First-principles data

Compound, Symmetry, Case, Theory, Result
rhombohedral SrPtZn₂, R-3m, -, HISS, average volume per atom 22.5 Å3/atom
SnSe2O6, P21/c, -1.2% biaxial strain in the (100) plane, GGA-PBEsol, theoretical band gap E_g 3.28 eV
trigonal Cd₅HgS₆, P31m, -, r2SCAN+D3(BJ)-ATM, average volume per atom 25.2 Å3/atom
CuAgSb, P4/nmm, -, PET-OMat-S (machine-learned potential), bulk elastic modulus 83 GPa